DFT results

Compound	Space group	Functional	B_0 [GPa]
HfNF	#166	SevenNet-0 (machine-learned potential)	187